Calculations on tetragonal Se1 V3 [I-42m, #121] (+4.5% uniaxial strain along [001]) with HISS yield a theoretical band gap of 0.00 eV.
Calculations on monoclinic C6 Ge6 Si3 Sn1 [Pm, #6] (+1% biaxial strain in the (001) plane) with rSCAN yield a theoretical band gap of 0.43 eV.
With DFT (PBEsol), we obtain for triclinic Al1 As6 Be2 Ga1 Si2 [P1, #1] a theoretical band gap of 0.90 eV.
With HSE12s, we obtain for monoclinic Br6 Cd3 Hf1 Se2 [P21/c, #14] a theoretical band gap of 3.31 eV.
With rVV10, we obtain for triclinic C9H7As3 [P-1, #2] a theoretical band gap of 0.72 eV.
Calculations on FeC6Ge2N6 [P-3] with HSE06 hybrid DFT (remark: doubtful: the cell's symmetry or starting geometry may have kept it from a lower structure) yield a theoretical band gap of 5.05 eV.
Calculations on orthorhombic Lu2 S2 Te1 [Immm, #71] (on the lattice of In2S2Te) with HSE06 hybrid DFT yield a theoretical band gap of 1.87 eV.
With HSE06 hybrid DFT, we obtain for RuSnPb [Ima2] a theoretical band gap of 0.00 eV.